## O₂ on fluorinated m-HfO₂(-111), surface F density 18.3 × 10¹⁴ cm⁻², 0.76 intact molecules per nm²
r2SCAN+rVV10 results
remark: the surface is metastable, as it has a lower form
shortest nonbonded distance from O of the adsorbed species to Hf of the substrate surface: 3.23 Å
largest-magnitude change in O-O bond length on adsorption (signed): 0.000 Å